formula & case & method & remark & result \\
\hline
the reaction HCOOH* → HCOO* + H* on Mo(110) precovered with 2.9 (CH3)3CN per nm² & 1.75 nm² cell & harmonic transition-state theory on RPBE//rev-vdW-DF2 & - & common logarithm of the rate constant of the back reaction in s⁻¹ per site, at 300 °C and unit coverages -1.4 \\
reaction Rh(EtCp)(chd)* → Rh(cyclo[C(CHCH3)CHCHCHCH])(chd)* + H* on Rh(111) & chd: 1,3-cyclohexadiene & harmonic transition-state theory on RPBE//rev-vdW-DF2 & an adsorbate's ring lies on the surface, and has nearly left its metal & common logarithm of the rate constant of the back reaction in s⁻¹ per site, at 300 °C and unit coverages 2.1 \\
the reaction Ti(CH3)2Cp2* → Ti(cyclo[CCHCHCHCH])(CH3)2(Cp)* + H* on Si-terminated TiSi(210) (axes b < c < a) & - & harmonic transition-state theory on optB88-vdW//rev-vdW-DF2 & the same calculation in rev-vdW-DF2 missed its lab check on barriers; an adsorbate's ring lies on the surface, and has nearly left its metal & common logarithm of the rate constant of the back reaction in s⁻¹ per site, at 300 °C and unit coverages -0.1 \\
the reaction SiF2I2* → SiF2I* + I* on Si-terminated ZrSi2(021) (axes c < a < b) & - & harmonic transition-state theory on RPBE//rev-vdW-DF2 & the saddle has no imaginary mode on a rigid slab; the saddle is mainly another motion than the bond's breaking & common logarithm of the rate constant of the back reaction in s⁻¹ per site, at 300 °C and unit coverages -1.8; log10 of the reactive uptake coefficient per gas-surface collision at T = 300 °C -8.9 \\
reaction Si$_2$H$_6$* → SiH$_3$SiH$_2$* + H* on Ni-terminated δ-Ni$_2$Si(100) (axes b < a < c) precovered with 2.9 CH$_2$CHCH$_2$ per nm² & simulation cell of 1.05 nm² in the surface plane & harmonic transition-state theory on r2SCAN+rVV10//rev-vdW-DF2 & the same calculation in rev-vdW-DF2 missed its lab check on clean surfaces' barriers; the layer rearranges into a higher form than its reference, and a lower one may exist; an adsorbate has partly split & common logarithm of the rate constant of the back reaction in s⁻¹ per site, at 300 °C and unit coverages 11.0 \\
surface step Al(CH$_3$)$_3$(ads) → Al(CH$_3$)$_2$(ads) + CH$_3$(ads) on Al/Ni-terminated NiAl(110) with a preadsorbed Cp coverage of 3.7 nm⁻² & simulation cell of 1.64 nm² in the surface plane & harmonic transition-state theory on r2SCAN+rVV10//rev-vdW-DF2 & the same calculation in rev-vdW-DF2 missed its lab check on clean surfaces' barriers; an adsorbed state may be short-lived; the barrier may be too high, as the path starts above the reactants' lowest state; the saddle has no imaginary mode on a rigid slab; the saddle is mainly another motion than the bond's breaking & common logarithm of the rate constant of the back reaction in s⁻¹ per site, at 300 °C and unit coverages 2.7 \\
C$_2$H$_2$* → CHC* + H* on Al-precovered Al/Rh-terminated RhAl(110) (15.8 Al/nm²) & simulation cell of 1.01 nm² in the surface plane & harmonic transition-state theory on r2SCAN+rVV10//rev-vdW-DF2 & the same calculation in rev-vdW-DF2 missed its lab check on clean surfaces' barriers; the surface itself rearranges; an adsorbed state may be short-lived & common logarithm of the rate constant of the back reaction in s⁻¹ per site, at 300 °C and unit coverages 7.8 \\
SiH$_3$CH$_3$* → SiH$_2$CH$_3$* + H*, Co/Si-terminated CoSi(100), 3.2 Me-amd nm⁻² precoverage & 1.56 nm² cell, Me-amd: N,N'-dimethylacetamidinate & harmonic transition-state theory on rev-vdW-DF2 & this method missed its lab check on clean surfaces' barriers; the layer rearranges into a lower form than its reference; the layer has a lower arrangement that the search missed & common logarithm of the rate constant of the back reaction in s⁻¹ per site, at 300 °C and unit coverages 5.9 \\
surface reaction Co(tmeda)Cl$_2$(a) + SiCl$_3$(a) → Co(tmeda)Cl(a) + SiCl$_4$(a) on a slab of Co/Si-terminated CoSi$_2$(110) & tmeda: tetramethylethylenediamine & harmonic transition-state theory on r2SCAN+rVV10//rev-vdW-DF2 & the same calculation in rev-vdW-DF2 missed its lab check on barriers; only an estimate, as no saddle converged; further bonds break past the saddle & common logarithm of the rate constant of the back reaction in s⁻¹ per site, at 300 °C and unit coverages 13.1 \\
Br loss from MoBr$_2$* to give MoBr* and Br* on the Si-terminated (10$\bar{1}$1) facet of hexagonal-phase MoSi$_2$ & - & harmonic transition-state theory on r2SCAN+rVV10//rev-vdW-DF2 & the same calculation in rev-vdW-DF2 missed its lab check on barriers; the surface itself rearranges & common logarithm of the rate constant of the back reaction in s⁻¹ per site, at 300 °C and unit coverages 5.7 \\
Si$_2$Cl$_6$* → 2 SiCl$_3$* on Si-terminated NbSi$_2$(10$\bar{1}$2) with 3.9 nm⁻² of preadsorbed Si & simulation cell of 1.53 nm² in the surface plane & harmonic transition-state theory on r2SCAN+rVV10//rev-vdW-DF2 & the same calculation in rev-vdW-DF2 missed its lab check on clean surfaces' barriers; the surface itself rearranges; the search may have missed a lower arrangement of the layer; DFT didn't follow the whole path & common logarithm of the rate constant of the back reaction in s⁻¹ per site, at 300 °C and unit coverages -6.4 \\
dissociation of adsorbed SiCl$_2$ into adsorbed SiCl and Cl on the C-covered, Si-terminated Mo$_3$Si(110) surface (8.9 C nm⁻²) & simulation cell of 1.35 nm² in the surface plane & harmonic transition-state theory on rev-vdW-DF2 & this method missed its lab check on clean surfaces' barriers; the surface itself rearranges; the layer rearranges into a higher form than its reference, and a lower one may exist; the saddle has no imaginary mode on a rigid slab; may include a further rebuilding of the surface & common logarithm of the rate constant of the back reaction in s⁻¹ per site, at 300 °C and unit coverages 6.9 \\
reaction Pt(CH3)3(Cp)* → Pt(CH3)3* + (Cp)* on Pt(111) & - & harmonic transition-state theory on RPBE//rev-vdW-DF2 & only an estimate, as no saddle converged & common logarithm of the rate constant of the back reaction in s⁻¹ per site, at 300 °C and unit coverages -9.5; log10 of the reactive uptake coefficient per gas-surface collision at T = 300 °C -15.3 \\
reaction Ni(CH3CH(CH2)CH3)(tmeda)Cl* → Ni(CH3C(CH2)CH3)(tmeda)Cl* + H* on Al-terminated Ni2Al3(10-11) & tmeda: tetramethylethylenediamine & harmonic transition-state theory on rev-vdW-DF2 & this method missed its lab check on barriers; a pose with a barely broken bond is lower; further bonds break past the saddle & common logarithm of the rate constant of the back reaction in s⁻¹ per site, at 300 °C and unit coverages 4.9 \\
reaction Ru(C6H6)(tmm)* + O* → Ru(cyclo[CCHCHCHCHCH])(tmm)* + OH* on Ru(0001) & tmm: trimethylenemethane & harmonic transition-state theory on r2SCAN+rVV10//rev-vdW-DF2 & the same calculation in rev-vdW-DF2 missed its lab check on barriers; an adsorbate's ring lies on the surface, and has nearly left its metal & common logarithm of the rate constant of the back reaction in s⁻¹ per site, at 300 °C and unit coverages -25.3 \\
the reaction SiH2Cl2* → SiH2Cl* + Cl* on Si-terminated PtSi(011) (axes b < a < c) precovered with 3.8 CH2CHCH2 per nm² & 1.58 nm² cell & harmonic transition-state theory on RPBE//rev-vdW-DF2 & the barrier may be too high, as the path starts above the reactants' lowest state; the layer rearranges into a higher form than its reference, and a lower one may exist & common logarithm of the rate constant of the back reaction in s⁻¹ per site, at 300 °C and unit coverages -2.9; log10 γ (reaction probability per gas-phase collision with the surface, no blocking by the layer, 300 °C) -19.9 \\
reaction Ni(dmap)2* → Ni(dmap)* + dmap* on Ni/Si-terminated NiSi(111) precovered with 13.0 Si per nm² & 1.54 nm² cell, dmap: 1-dimethylamino-2-propoxide & harmonic transition-state theory on rev-vdW-DF2 & this method missed its lab check on clean surfaces' barriers; the surface itself rearranges; the search may have missed a lower arrangement of the layer & common logarithm of the rate constant of the back reaction in s⁻¹ per site, at 300 °C and unit coverages -18.6 \\
decomposition of adsorbed CCCHCC into adsorbed CCHCC and adsorbed C on Al/Cu-terminated θ-CuAl$_2$(101) & - & harmonic transition-state theory on r2SCAN+rVV10//rev-vdW-DF2 & the same calculation in rev-vdW-DF2 missed its lab check on barriers; the surface itself rearranges; the saddle has no imaginary mode on a rigid slab; the barrier may be too low, as DFT didn't follow the whole path & common logarithm of the rate constant of the back reaction in s⁻¹ per site, at 300 °C and unit coverages 5.5 \\
the reaction SiH2I2* → SiHI2* + H* on Si-terminated C54-TiSi2(111) precovered with 3.7 N(CH3)2 per nm² & 1.36 nm² cell & harmonic transition-state theory on rev-vdW-DF2 & this method missed its lab check on clean surfaces' barriers; the layer rearranges into a higher form than its reference, and a lower one may exist & common logarithm of the rate constant of the back reaction in s⁻¹ per site, at 300 °C and unit coverages 1.0 \\
the reaction SiH3CH3* → SiH2CH3* + H* on Si-terminated IrSi(011) (axes b < a < c) precovered with 5.1 F per nm² & 1.57 nm² cell & harmonic transition-state theory on optB88-vdW//rev-vdW-DF2 & the same calculation in rev-vdW-DF2 missed its lab check on clean surfaces' barriers & common logarithm of the rate constant of the back reaction in s⁻¹ per site, at 300 °C and unit coverages 0.0 \\
fragmentation of adsorbed Mo(PF$_3$)$_2$ into Mo(PF$_3$) and PF$_3$ adspecies on Si-terminated Mo$_5$Si$_3$(110) & - & harmonic transition-state theory on r2SCAN+rVV10//rev-vdW-DF2 & the same calculation in rev-vdW-DF2 missed its lab check on barriers; a ligand is bound by another atom than usual; an earlier saddle may be higher & common logarithm of the rate constant of the back reaction in s⁻¹ per site, at 300 °C and unit coverages -1.3 \\
conversion of NH$_3$* and I* to NH$_2$* and HI* on the Si-terminated (210) facet of HfSi (unit cell with b < c < a) & - & harmonic transition-state theory on rev-vdW-DF2 & this method missed its lab check on barriers & common logarithm of the rate constant of the back reaction in s⁻¹ per site, at 300 °C and unit coverages 12.0 \\
Ir(C$_2$H$_5$)(CO)$_3$(ads) → Ir(CO)$_3$(ads) + C$_2$H$_5$(ads) on Ir(111) & - & harmonic transition-state theory on rev-vdW-DF2 & this method missed its lab check on barriers & common logarithm of the rate constant of the back reaction in s⁻¹ per site, at 300 °C and unit coverages 2.1 \\
CCCC* dissociation into CCC* and C* on the Al/Co-terminated CoAl(110) surface & - & harmonic transition-state theory on rev-vdW-DF2 & this method missed its lab check on barriers; the program warned about an electronic state & common logarithm of the rate constant of the back reaction in s⁻¹ per site, at 300 °C and unit coverages -0.8 \\